compound & space group & system & functional & remark & result \\
\hline
hydroxylated α-Al2O3(0001), with 15.3 bridging OH per nm² & - & band of the rock of CH3 bonded to Si (the 3rd highest in wavenumber of 3 such; one mode per cell) at the reacting site after the step O-H* + SiMe3Cl → O-SiMe3* + HCl, 1.4 nm² cell & r2SCAN+rVV10 & such values missed their lab check in r2SCAN+rVV10; the product may have lower forms & harmonic frequency 663 1/cm; harmonic vibrational frequency upon H-to-D isotopic substitution 499 1/cm \\
a-SiO2 with 4.1 surface OH sites per nm² & - & band of the Si-O stretch of OH bonded to Si (mixed with the motion of the slab's own bonds; 3 modes per cell) at the reacting site before the step O-H* + Si(nPr)(OMe)3 → O-Si(nPr)(OMe)2* + MeOH, A_cell = 1.5 nm² & rev-vdW-DF2 & such values missed their lab check in r2SCAN+rVV10; one small patch, and a learned potential made the glass; less sure, as it couples to atoms that were held & ω_harm (intensity-weighted mean) 922 1/cm \\
(110)-oriented silicon with hydrogen surface termination outside the reaction site & - & band of the bend of SiH bonded to Ge and two Si (2 modes per cell) at the reacting site after the step GeH3* → GeH* + H2(g) (at two bonded surface atoms (Ge-GeH3 and Ge-H)), A_cell = 1.3 nm² & rev-vdW-DF2 & the product may have lower forms & ω_harm (intensity-weighted mean) 610 1/cm \\
4H-SiC & P63mc & vacancy of Si next to interstitial H, 4H polytype, charge -3, Cs symmetry, local vibrational mode: the 3rd highest of 3 found about its light atoms, a bend or wag of H across its bond to C & PBEsol at r2SCAN's lattice & further local modes may be missing & harmonic vibrational frequency 975 1/cm \\